## 4H-SiC (P63mc), Rh on Si's site, 4H polytype, hexagonal (h) Si site, charge +1
GGA-PBEsol results
remark: from a small supercell, whose images affect the defect strongly
shortest Rh–C distance around Rh (×3): 1.97 angstrom
radial force constant k_r between Rh and each of its 3 nearest C neighbours: 10.4 eV/Å²
Rh–C distance (4th nearest C atom): 1.99 angstrom
Rh–C stretching force constant for the 4th nearest C atom: 10.2 eV/Å²